Calculations on gaseous RhH(PF3) (name: hydrido(trifluorophosphine)rhodium) with binary-encounter-Bethe (BEB) theory on Hartree-Fock orbitals with an ωB97M-V threshold (remark: not checked against measurements; Hartree-Fock's electronic state may differ from DFT's) yield a Maxwellian electron-impact ionization rate coefficient at Te = 2 eV of 3.8e-16 m³/s, a Maxwellian electron-impact ionization rate coefficient at Te = 3 eV of 2.5e-15 m³/s, a Maxwellian electron-impact ionization rate coefficient at Te = 5 eV of 1.5e-14 m³/s and a Maxwellian electron-impact ionization rate coefficient at Te = 10 eV of 7.2e-14 m³/s.

Calculations on the gas-phase reaction BiCl2(OtBu) → BiCl2 + OtBu with a collision-limit estimate on ωB97M-V//PBE0-D3(BJ) (remark: not checked against measurements) yield a log₁₀ of the upper-bound high-pressure-limit rate coefficient in s⁻¹ at 200 °C of -8.1, a log₁₀ of the upper-bound high-pressure-limit rate coefficient in s⁻¹ at 300 °C of -3.3 and a log₁₀ of the upper-bound high-pressure-limit rate coefficient in s⁻¹ at 400 °C of 0.1.

Calculations on aqueous [Mn(HO2)(H2O)5]⁺ (octahedral, sextet, ligand bound by 1 O, protonated at O; ligand, in any protonation state: peroxide) with B3LYP-D4/C-PCM with no outer waters yield a highest harmonic vibrational frequency of 3833 cm^-1.

With DFT-LDA, we obtain for Ga-doped wurtzite Al0.75Sc0.25N with Ga on 8.33% of cation sites ((0001) film, +3% epitaxial strain, one Al32Sc12Ga4N48 SQS supercell, single-domain state) (remark: not checked against measurements) a 33 component of the piezoelectric stress tensor e of 3.43 C/m², a 31 component of the piezoelectric stress tensor e of -0.70 C/m², a 15 component of the piezoelectric stress tensor e of -0.12 C/m² and an effective e31 of a clamped film of -3.44 C/m².

Calculations on the metal with the most spin at an O vacancy holding one H (charge 0; with one electron trapped on metals) in amorphous oxide with a metal composition of In:Ga:Zn = 3:1:1 with HSE06 on r2SCAN geometries (remark: not checked against measurements; a learned potential made the glass; this method's Ga and In couplings were 30 to 70% too small in two measured radicals; the isotropic part lacks core polarization; such forms are almost never the stable ones; some sites may ionize in a larger cell) yield an isotropic ¹¹⁵In hyperfine coupling (mean over 4 sites where that is In) of 3667 MHz, an isotropic hyperfine coupling constant (hfcc) of indium-115, minimum for the 4 sites in which that atom is indium of 2507 MHz, a maximum isotropic ¹¹⁵In hyperfine coupling constant among 4 sites where that atom is In of 4929 MHz and a scatter (1σ) of the isotropic ¹¹⁵In hyperfine coupling (over 4 sites where that is In) of 1255 MHz.

With r2SCAN-D4//ωB97X-D3(BJ), we obtain for gaseous CoCp2 (name: bis(cyclopentadienyl)cobalt) (remark: not checked against measurements) a vertical photodetachment energy of the anion of 1.03 eV.

Calculations on the gas-phase dissociation Hf(NMe2)3 → Hf(NMe2)2 + NMe2 with ωB97M-V//ωB97X-D3(BJ) (remark: not checked against measurements) yield a bond dissociation energy at 0 K of 3.63 eV.

With ωB97M-V//r2SCAN+rVV10, we obtain for the reaction SiMe(NMe2)3 → SiMe(NMe2)2* + NMe2* (SiMe(NMe2)3 = tris(dimethylamino)(methyl)silane) on amorphous HfO2 film surface with an areal OH density of 6.7/nm² (surface cell area 1.19 nm²) (remark: r2SCAN+rVV10 missed its lab check on barriers; one patch of a glass that a learned potential made) an activation energy Ea referenced to the adsorbed state of 1.51 eV and an ETS − E(separated reactants) of 0.27 eV.

Calculations on an O atom (of a hydroxyl; neighbours Ga at 1.89 Å (which has 4 O), In at 2.16 Å (6 O); H at 1.010 Å; 1.01 Å from the defect) at interstitial H (charge -1; as a hydroxyl; nearest metals Ga at 2.3 Å, Zn at 2.6 Å, In at 2.8 Å, In at 2.8 Å and Zn at 2.9 Å) in low-density amorphous InGaZnO4 (5.53 g/cm³) with r2SCAN ΔSCF (remark: a learned potential made the glass; it may ionize in a larger cell; metals trap two of the electrons, and in HSE06 such forms are almost never as stable as charge +1; includes a lasting rearrangement of the glass; without the cell's charged background, about 0.2 eV higher per unit of positive charge) yield an O 1s binding energy relative to the average for oxygen in the defect-free film of 1.25 eV.

With r²SCAN, we obtain for F solute atom at the [1-10]-axis Σ3 symmetric tilt CSL boundary on the (112) plane of bcc Mo (A = 0.73 nm² per solute) (remark: not checked against measurements) a segregation energy to the free surface, referenced to a substitutional solute in bulk Mo, most favourable site on either fracture surface (negative favours segregation) of -5.96 eV.

Calculations on zinc blende AlN with Zn on 18.8% of the cation sites and compensating vacancies on 6.25% of the N sites (stress-free, one quasi-random Al39Zn9N45 cell) with HSE06 on r2SCAN+rVV10 geometries (remark: this method missed its lab check) yield a computed bandgap energy (counting any defect levels) of 2.15 eV.

Calculations on fluorite-type cobalt disilicide (Fm-3m) with r2SCAN (VASP) (remark: not checked against measurements) yield a product of bulk resistivity and electron mean free path, ρ₀λ, for constant mean free path of 9.34 ×10⁻¹⁶ Ω m².